{"compound": "CaF2-type CoSi2(110) surface", "system": "3.8 Å slab", "measured": "CoSi2 (Fm-3m): work function = 4.4 eV", "method": "LDA", "WF [eV]": 4.98}
{"compound": "ordered Si0.5Sn0.375Ge0.125", "space_group": "P-43m, no. 215", "system": "neutral Sn_{i}, relative to the pure elements, supercell of 32 atoms", "method": "r²SCAN", "ΔEf [eV]": 3.85}